First-principles data

RuCo2Al3 [P4/mmm] by r2SCAN -> D(E) averaged from about 0.2 eV below to about 0.2 eV above EF 0.352 states/eV per atom, polycrystalline shear modulus in the Voigt-Reuss-Hill approximation 133.8 GPa, aggregate Young's modulus Y (VRH) 329.0 GPa, elastic tensor component C11 354.8 GPa, elastic tensor component C12 116.9 GPa, elastic tensor component C13 128.9 GPa
Pb2GeSn [R-3m] by HSE06 -> D(E) averaged from about 0.2 eV below to about 0.2 eV above EF 0.137 states/eV per atom, polycrystalline shear modulus in the Voigt-Reuss-Hill approximation 19.20 GPa, aggregate Young's modulus Y (VRH) 49.16 GPa, elastic tensor component C11 65.69 GPa, elastic tensor component C12 24.58 GPa, elastic tensor component C13 20.57 GPa
Lu2Pd2PBiO2 [P4mm], on the lattice of La2Pd2PBiO2 by mBEEF -> D(E) averaged from about 0.2 eV below to about 0.2 eV above EF 0.589 states/eV per atom
Ni2CaSi [Pmmn, no. 59], keeping the BaNi2Si lattice by HSE06 -> D(E) averaged from about 0.2 eV below to about 0.2 eV above EF 0.276 states/eV per atom